Simulation summary

B1WC gives tetragonal Zn$_{2}$HgMgTe$_{4}$ (I$\bar{4}$2m) a computed VBM–CBM gap of 1.72 eV.

Measurements on unstrained InSe (γ, R3m) find a band gap of 1.25 eV (single crystal, 298 K, PL peak energy, exfoliated multilayer flake about 20 nm thick, photoluminescence). DD-RSH-CAM gives 3R-indium monoselenide (+3.38% shear, axes [1$\bar{1}$00] and [11$\bar{2}$0]) a computed VBM–CBM gap of 1.49 eV.

As measured, FeP4 (monoclinic, P21/c) has a band gap of 0.32 eV (300 K, thermal gap, twice the resistivity activation energy, resistivity vs temperature). PBEsol+DMFT predicts that high-pressure orthorhombic iron tetraphosphide has a computed VBM–CBM gap of 0.81 eV.

GW (G₀W₀@r²SCAN) predicts that trigonal Ni$_{3}$Ti$_{2}$ZrSi$_{3}$ (P3m1) has a computed VBM–CBM gap of 1.30 eV.